Calculated properties

Q: What does RPBE on rescaled r2SCAN geometries give for the bound P–vacancy pair, with the vacancy on the Al site, in niobium trialuminide (NbAl3) (space group I4/mmm, tetragonal) (lowest in energy of the symmetry-distinct Al sites, P coordination: 8 Al + 4 Nb, incl. vacancy formation relative to elemental Al, PH3 reacting to give trapped P and free H2) (remark: not checked against measurements)?
A: The solution energy without ZPE correction is 0.91 eV and the solution energy with zero-point vibrational energy (ZPVE) evaluated at the r2SCAN level is 0.72 eV.

Q: What does DFT (r2SCAN) give for an interstitial Be impurity in carbon-doped silicon oxide (SiCOH) with 2 CH3 per 3 Si (net charge 0, mean of per-cell minimum-energy sites) (remark: the glass is a bond-switching model)?
A: The Bader charge of Be is 1.73 e and the total spin moment M_tot is 0.0 Bohr magnetons.

Task: estimate the r2SCAN+rVV10 result for an M-phase (P21/c) Hf0.5Zr0.5O2 (001) film with 6 layers of metal ions and vacuum on both sides (layer-ordered Hf/Zr, (2×1) surface cell, no adsorbates, 1 Ba on Hf sites with 1 O vacancy per 53 Å² cell, dopants in the first cation layer on the face with the lower pre-doping vacuum level) (remark: this method missed its lab check; includes a lasting rearrangement of the host).
Answer: E_seg(Ba) from mid-film, negative when favorable -3.324 eV per Ba

Task: estimate the RPBE result for cadmium telluride (CdTe) (space group F-43m, cubic) (compression ∥ [100], all other σij = 0).
Answer: true compressive stress at 24% compression 2.88 GPa, true compressive stress at 26% compression 3.04 GPa and true compressive stress at 28% compression 3.23 GPa

Q: What does HSE06 ΔSCF give for an Al atom (bonded to 4 N at 1.89 to 1.91 Å; 3.3 Å from the defect's centre; 3.3 Å into the Al0.25Ga0.75N from the interface at the metal face (0001) of Al0.25Ga0.75N) at interstitial H (charge +1; 1.4 Å into the Al0.25Ga0.75N from the interface at the metal face (0001) of Al0.25Ga0.75N) in a stack of Si3N4 on the polar faces of Al0.25Ga0.75N (remark: atoms' shifts narrowly missed their lab check; one small model of the interface; the frozen core made Al's shifts 12% off in test molecules)?
A: The Al 2p chemical shift relative to the same atom in the absence of the defect is 0.45 eV.

Task: estimate the DD-RSH-CAM result for N(P) in InAlP2 (space group P-4m2, tetragonal).
Answer: highest stable charge state 0.00 e and lower end of the stable charge-state range -1 e

Task: estimate the DFT (PBEsol) result for NiAl (CsCl-type) Σ7(321)[-111] STGB with P substituted for Ni (segregant areal density 1.09 nm^-2) (remark: not checked against measurements).
Answer: most-stable-site segregation energy, bulk NiAl same-site reference, negative when bound -1.49 eV

Q: What does HISS give for interstitial C near the interface of SiO2 on the polar faces of 4H-SiC (model 3) (1.5 Å into the 4H-SiC from interface 1, the Si face, (0001), of 4H-SiC against SiO2, bonded to 2 C + 1 Si at charge +2, bonded to 1 C + 3 Si at charge -2, Fermi level at the VBM of 4H-SiC, against graphite) (remark: one site in one model; its depth differs with its charge; not checked against measurements)?
A: The formation energy (q = -1) is 7.41 eV and the formation energy (q = -2) is 11.06 eV.

Task: estimate the r2SCAN+rVV10//rev-vdW-DF2 result for loss of the acetylacetonate ligand from Al(acac)(CH3)2* giving Al(CH3)2* + acac* on Cu(111) (acac: acetylacetonate) (remark: the same calculation in rev-vdW-DF2 missed its lab check; DFT didn't follow the whole path).
Answer: activation energy from the adsorbed reactant 1.29 eV and apparent activation barrier, referenced to the gas-phase reactant 0.34 eV

Task: estimate the r2SCAN on HSE06 geometries result for the Ca(Al)–Cu(i) pair in sapphire (aluminum oxide) (charge -1, spin 1/2, about C3 symmetry, nucleus: O with 3 Al at 1.79 to 1.88 Å and 1 Cu at 2.10 Å, 2.46 Å from the atom with the most spin, mean of 3 alike) (remark: this charge is never the stable one).
Answer: net unpaired spin inside the atomic Voronoi polyhedron 0.101 electrons

Task: estimate the RPBE//rev-vdW-DF2 result for the reaction IrCl3* + Si* → IrCl2* + SiCl* on Ir(111) precovered with 7.8 Si per nm² (1.03 nm² surface supercell) (remark: the surface itself rearranges; a pose with a barely broken bond is lower; an adsorbed state may be short-lived; it may split as it lands; only an estimate, as no saddle converged; the top lies below the separated reactants or products).
Answer: Ea relative to separately adsorbed reactants -0.03 eV

Task: estimate the ωB97X-D3(BJ) result for an intermediate of the gas-phase ligand exchange MoO2I2 + Al(N(CH3)2)3 → MoO2(N(CH3)2)I + Al(N(CH3)2)2I (singlet, with both the reactant and the product bonds).
Answer: Al-I bond distance (bond that forms during the reaction) 2.62 angstrom and Mayer bond order of the Al–I bond formed in the reaction 0.62

Task: estimate the hybrid DFT (HSE06) result for Cd on Si's site in 4H-SiC (space group P63mc) (4H polytype, charge -1, spin 1/2, on the hexagonal site of Si, about C1 symmetry, nucleus: Si with 4 C at 1.85 to 1.89 Å, 1.85 Å from the atom with the most spin).
Answer: net unpaired spin inside the atomic Voronoi polyhedron 0.008 electrons, s-projected spin magnetization within the atom's PAW sphere -0.003 electrons, p-orbital spin population in the atom's PAW sphere -0.004 electrons and Nd↑ − Nd↓ in the atom's PAW sphere 0.011 electrons

Q: What does CCSD(T)//ωB97X-D3(BJ) give for the gas-phase electron-impact dissociative ionization NbCl5(NH3) + e⁻ → NH3⁺ + NbCl5 + 2e⁻ (remark: not checked against measurements)?
A: The thermochemical threshold Eth(0 K) is 11.25 eV.

Task: estimate the rev-vdW-DF2 result for the band of the symmetric C-H stretch of CH3 bonded to N (one mode per cell) at the reacting site after the step NMe2* → NMe* + CH3* (earlier: NMe2 is adsorbed alone) on bare Ru(0001) (1.0 nm² cell) (remark: the product may have lower forms).
Answer: average length of the stretching bonds 1.104 angstrom

Task: estimate the hybrid DFT (HSE06) result for the C(B)–V(B) pair in c-boron nitride (charge -1, spin 1/2, about Cs symmetry, nucleus: N with 4 B at 1.56 to 1.59 Å, 2.44 Å from the atom with the most spin, mean of 2 alike).
Answer: ¹⁴N isotropic hyperfine coupling constant 8.12 MHz, axial part b of the ¹⁴N hyperfine interaction (A∥ = a_iso + 2b) 2.58 MHz, ¹⁴N nuclear quadrupole coupling constant 0.16 MHz, η 0.18, net unpaired spin inside the atomic Voronoi polyhedron 0.040 electrons and s-projected spin magnetization within the atom's PAW sphere 0.003 electrons

Task: estimate the DFT (PBEsol) result for tantalum trialuminide (TaAl3) (space group I4/mmm, tetragonal) (D0₂₂, isotropic in-plane tension of (100), free to relax along the normal) (remark: not checked against measurements; in r2SCAN an instability sets in before the peak).
Answer: first-peak true stress of the perfect crystal in biaxial tension 15.1 GPa and biaxial engineering strain at peak stress 10 %

Task: estimate the RPBE on rescaled r2SCAN geometries result for the Mn_Cu + N_i defect complex in copper dialuminide (CuAl2) (space group I4/mcm, tetragonal) (θ structure, 96-site cell, d = 3.87 Å, 1 host atom neighbouring both, N with 4 Al neighbours) (remark: not checked against measurements; the functionals find different magnetic states; may not be converged with the k-mesh).
Answer: Eb (positive if bound) 0.040 eV

Task: estimate the r2SCAN+rVV10 result for a gain peak (mostly the C-H stretch of CH bonded to two C and Ru; the higher in wavenumber of 2 such) in the infrared difference spectrum (after less before, reacting groups only, field normal to the surface, 20 cm-1 line width) of the step Ru(chd)(CO)3 → Ru(chd)(CO)2* + CO (chd = 1,3-cyclohexadiene) on OH-terminated α-cristobalite SiO2(101) with 4.9 single Si-OH groups per nm² (1.6 nm² supercell) (remark: not checked against measurements; the product may have lower forms).
Answer: gain in integrated IR intensity per cell, taken as that of one line of matching height 3.4 km/mol

Task: estimate the r2SCAN+rVV10 result for an M-phase (P21/c) ZrO2 (001) film with 6 layers of metal ions and vacuum on both sides (2×1 in-plane supercell, bare slab, 1 Nb replacing Zr plus 1 N replacing O in a 54 Å² cell, dopants in the topmost cation layer) (remark: not checked against measurements).
Answer: minimum Nb–N distance 1.98 angstrom and average change in the vectors between bonded atoms far from any dopant 0.00 angstrom

Q: What does HSE06 on r2SCAN geometries give for Ge (Fd-3m) with Zn on 3.12% of the Ge sites (1.4×10²¹ cm⁻³) (periodic array of neutral dopants, at the undoped r2SCAN lattice, no spin-orbit coupling, conduction band edge taken at L) (remark: not checked against measurements)?
A: The doping-induced shift of the lowest level of the split conduction band edge is 0.085 eV, the spectral weight (split conduction band edge, lowest level) is 74 %, the doping-induced shift of the second-lowest level of the split conduction band edge is 0.425 eV and the CB-edge spectral weight in the 2nd-lowest split level is 19 %.

Q: What does hybrid DFT (HSE06) give for Cr(Bi) in ferroelectric SBT (using elemental reference phases for the atomic chemical potentials) (remark: a hybrid suits this metal reservoir poorly; not checked against measurements)?
A: The midgap formation energy is -1.52 eV, the defect charge state q (EF at midgap) is 0.00 e, the formation energy in the +3 charge state with the Fermi level at the valence band maximum is -6.09 eV, the formation energy in the 0 charge state with the Fermi level at the valence band maximum is -1.52 eV and the formation energy in the -1 charge state with the Fermi level at the valence band maximum is 1.41 eV.

Task: estimate the DD-PBE0 + transition-state theory with r2SCAN prefactors result for interstitial H in amorphous Ga-Zn oxide (Ga:Zn = 2:1) (mean over samples) (remark: a learned potential made the glass; the activation energy is too high, to judge by measurements).
Answer: log D (base 10, D in cm²/s) at 100 °C with EF pinned at the CBM and trapping in the -1 charge state -30.3

Task: estimate the DFT (r2SCAN) result for the Be(Ga)–Si(Ga) pair in hexagonal gallium(III) nitride (charge-state-specific ground-state geometry) (remark: not checked against measurements).
Answer: lowest principal value of the force dipole tensor at defect charge q = 0 (positive when it dilates the crystal) -15.8 eV, intermediate principal elastic dipole component, charge 0 (sign convention: positive = expansive) -15.4 eV and P1 in the 0 charge state (elastic dipole principal values ordered P1 ≥ P2 ≥ P3, positive for dilatation of the crystal) -13.9 eV